O interstitial near the amorphous Al₂O₃/amorphous InGaZnO₄ interface, 5.0 Å into the amorphous Al2O3 from interface 2, bonded to 1 O at charge +2, bonded to 3 Al at charge -2 by HISS (remark: one site in one model; its depth differs with its charge; the same calculation in HSE06 missed its lab check) => ε(0/-2) − E_VBM, a-InGaZnO₄ 2.69 eV
oxygen vacancy with incorporated nitrogen near the interface of amorphous SiO₂ on amorphous InGaZnO₄, model 2, 6.6 Å into the amorphous InGaZnO4 from interface 1 by HSE06 (remark: one site in one model; the glass itself may hold the carrier; the passivant doesn't stay bonded at the defect; the defect moves or rebonds away from this site; includes a wider rearrangement of the stack; an unsure charge correction; this method missed its lab check) => ε(+5/+4) − E_VBM, a-InGaZnO₄ 0.92 eV